First-principles data

Crystal; Symmetry; Method; Remark; Energy of formation [eV per atom]; experiment
Y3TaS7; Cmcm, #63; revTPSS; doubtful: it includes the strain energy of another functional's geometry; -1.68; -
Rh5TlAl4; P4/mmm, #123; r²SCAN+SOC; -; -0.92; -
MgTiCl6; R-3, #148; r2SCAN; -; -1.88; -
CdC2N2S2; C2/c, #15; r2SCAN; -; 0.02; CdC2N2S2 (phase not stated): formation enthalpy 12.43 kcal/mol (298 K)
Ti5Ru3; P4/mmm, #123; TPSS; doubtful: it includes the strain energy of another functional's geometry; -0.60; -
Ti3Ge; Pm-3n, #223; RPA@r²SCAN; -; -0.40; -
ordered ScTe0.5S0.5; R-3m, #166; r2SCAN; -; -1.71; -
β-Cr2N; P-31m; OFR2; -; -0.44; formation enthalpy -27.3 kcal/mol, or -0.395 eV/atom (298 K)
Y5Pb2O12; C2/m; PBEsol; -; -2.64; -
RbAlP; C2/m, #12; PBEsol; -; -0.46; -
Ta4InSnC2; P-6m2, #187; r²SCAN+SOC; -; -0.44; -
Lu2CoGa8; P4/mmm, #123; LDA; doubtful: it includes the strain energy of another functional's geometry; -0.52; -